TiW6 (R-3m), neutral Ti vacancy, 28-atom cell, Ti-rich / DFT (r2SCAN) / formation energy E_f 4.55 eV
CaMg₂S₃ (Immm, No. 71), Va_Mg[0] defect, pure-element reservoirs, 30-atom supercell / DFT (r2SCAN) / formation energy E_f 6.08 eV